DFT results

| crystal | symmetry | system | method | remark | result |
|---|---|---|---|---|---|
| HfPt<sub>7</sub> | C2/m | neutral Hf antisite on the Pt site (next to 12 Pt), 32-atom simulation cell | HSE03 | - | DOS within ~0.4 eV of E<sub>F</sub> 0.565 states/eV per atom |
| ordered Sc<sub>0.25</sub>In<sub>0.25</sub>Ga<sub>0.5</sub>N | C2/m | (010) facet, 7.8 Å slab | r²SCAN | - | nearest-neighbor distance averaged over all atoms 2.072 Å; z<sub>max</sub> − z<sub>min</sub> of the slab's atomic positions 6.585 Å; shortest nearest-neighbor distance 2.011 Å |
| V<sub>3</sub>W | Fm-3m | - | r2SCAN+SOC | - | DOS within ~0.4 eV of E<sub>F</sub> 1.324 states/eV per atom |
| Hf<sub>3</sub>Ni<sub>2</sub>Si<sub>4</sub> | C2/m | Ge incorporated on the Si sublattice (3-fold site), 1 in every 12 substituted | GGA-PBEsol | - | ΔE<sub>sub</sub> 0.61 eV |
| La<sub>2</sub>PdAs<sub>2</sub> | P6<sub>3</sub>/mmc | Ni incorporated on the Pd sublattice, 1 in every 6 substituted | HSE | - | ΔE<sub>sub</sub> 0.83 eV |
| CoNi<sub>5</sub>PdSb | I2<sub>1</sub>2<sub>1</sub>2<sub>1</sub> | - | r²SCAN | - | average volume per atom 12.3 A^3/atom |
| AgTaCl<sub>6</sub> | R-3 | Ni incorporated on the Ag sublattice, 1 in every 4 substituted | WC | - | total magnetization of the cell 1 Bohr magnetons; largest atomic spin magnetic moment 1.211 Bohr magnetons |
| Y<sub>9</sub>Al<sub>3</sub>SO<sub>2</sub> | P-3m1 | - | vdW-DF2 | - | E<sub>f</sub> -1.24 eV/atom |
| Mg<sub>2</sub>YBiO<sub>6</sub> | R3 | neutral missing O atom (site 2 of 2), 40-atom supercell, elemental reference states | SevenNet-l3i5 (machine-learned potential) | - | defect formation enthalpy ΔH<sub>f</sub> 2.66 eV |
| Cu<sub>7</sub>Al | R-3m | (11-20) facet, 5.2 Å slab | PET-OMat-S (machine-learned potential) | - | γ<sub>surf</sub> 1.50 J/m2 |
| YFe<sub>6</sub>Si<sub>6</sub> | P6/mmm | - | GGA-PBEsol | - | DOS within ~0.4 eV of E<sub>F</sub> 0.791 states/eV per atom; spin polarisation of the electronic states near the Fermi level -48.62 %; largest atomic spin magnetic moment 1.177 Bohr magnetons |
| Pb5S2SeTe2 | Imm2 | - | HSEsol | - | calculated direct gap E<sub>g</sub>,dir 0.679 eV |
| Sr<sub>3</sub>In<sub>4</sub>Ge<sub>2</sub> | C2/m | (110) facet, 8.6 Å slab | HSE | doubtful: it includes the strain energy of another functional's geometry | γ<sub>surf</sub> 0.66 J/m2 |
| Ca<sub>3</sub>SeC<sub>3</sub> | P-6m2 | (11-20) facet, 6.1 Å slab | GGA-PBEsol | - | electron affinity (EA) 2.91 eV |
| Ta<sub>5</sub>CN<sub>4</sub> | P-6m2 | neutral missing C atom, 40-atom simulation cell | r²SCAN | - | mean radial displacement of the defect's first coordination shell (positive outward) 0.033 Å; maximum host-atom displacement 0.035 Å |
| AlB2-type ScZn<sub>2</sub> | - | (11-20) facet, 10.7 Å slab | HSE | - | DOS within ~0.2 eV of E<sub>F</sub> 0.675 states/eV per atom |
| ordered PbS<sub>0.25</sub>Se<sub>0.75</sub> | Cmmm | - | RS-DDH | - | calculated widest DOS gap near the Fermi level E<sub>F</sub> 0.577 eV; calculated energy of the lowest unoccupied state relative to the highest occupied state 0.577 eV |
| NaGaTe2 (sodium gallium telluride) | #122 | - | MACE-MPA-0 (machine-learned potential) | - | average volume per atom 34.5 A^3/atom |
| TaWMoSe<sub>6</sub> | Cm | neutral missing Se atom (site 1 of 6), 27-atom simulation cell | r²SCAN | - | DOS within ~0.4 eV of E<sub>F</sub> 0.382 states/eV per atom |
| TiFePd<sub>4</sub> | Cmmm | - | GGA-PBEsol | - | DOS within ~0.4 eV of E<sub>F</sub> 0.765 states/eV per atom; spin polarisation of the electronic states near the Fermi level -42.28 %; largest atomic spin magnetic moment 2.644 Bohr magnetons |
| Ba2CuO2F2 | I4/mmm | neutral O vacancy, 35-atom cell, from the pure elements | GGA-PBEsol | - | defect formation enthalpy ΔH<sub>f</sub> 2.53 eV |
| ZrMoO<sub>4</sub> | I4<sub>1</sub>/amd | (110) facet, 7.0 Å slab | r²SCAN | - | VBM depth below vacuum 3.99 eV |
| BaScAuTe<sub>3</sub> | Cmcm | (110) facet, 8.3 Å slab | DFT-LDA | doubtful: it includes the strain energy of another functional's geometry | γ<sub>surf</sub> 0.56 J/m2 |
| RhCoAl<sub>2</sub> | Fm-3m | Fe incorporated on the Co sublattice, 1 in every 8 substituted | r²SCAN | - | cell length a 5.819 Å; mean dopant-site bond length (CN = 8) 2.505 Å; relative variation of the volume per atom 0.009 % |
| InGaAlP<sub>3</sub> | Cc | - | HSE | - | calculated widest DOS gap near the Fermi level E<sub>F</sub> 2.296 eV; calculated energy of the lowest unoccupied state relative to the highest occupied state 2.296 eV |
| Sc5Te3 | P-31m | - | TM | - | DOS within ~0.4 eV of E<sub>F</sub> 0.870 states/eV per atom |
| Cu4InSb | F-43m | Cd substituting for Sb, 1 in 4 | PET-MAD-S 1.6+D3(BJ) (machine-learned potential) | - | ΔE<sub>sub</sub> -0.90 eV |
| C15 NbCo<sub>2</sub> | Fd-3m | Ca incorporated on the Nb sublattice, 1 in every 8 substituted | PBEsol+DMFT | - | maximum long-time d-shell magnetic moment in the paramagnetic phase 0.266 Bohr magnetons; largest instantaneous d-shell magnetic moment 1.768 Bohr magnetons |
| Ba<sub>3</sub>Sc<sub>2</sub>Cu<sub>2</sub>O<sub>5</sub>S<sub>2</sub> | I4/mmm | Cd incorporated on the Cu sublattice, 1 in every 4 substituted | r²SCAN | - | total magnetization of the cell 0.961 Bohr magnetons; largest atomic spin magnetic moment 0.199 Bohr magnetons |
| orthorhombic BiVO<sub>4</sub> | - | (010) facet, 11.9 Å slab | r²SCAN | - | γ<sub>surf</sub> 0.33 J/m2 |
| LaAgOSe | P4/nmm | Ca incorporated on the Ag sublattice, 1 in every 8 substituted | HSE | - | calculated widest DOS gap near the Fermi level E<sub>F</sub> 2.110 eV; calculated energy of the lowest unoccupied state relative to the highest occupied state 0.000 eV |
| Ca<sub>2</sub>AgAu<sub>3</sub>Si<sub>2</sub>S<sub>8</sub> | P2 | - | GGA-PBEsol | - | strong-absorption edge at α = 10 × 10⁴ cm⁻¹ 2.561 eV; 589 nm reflectivity 27.20 %; real part of the complex refractive index at 589 nm 3.177; extinction coefficient k at 589 nm 0.095; real part of the complex refractive index at 193 nm 2.120; extinction coefficient k at 193 nm 1.847 |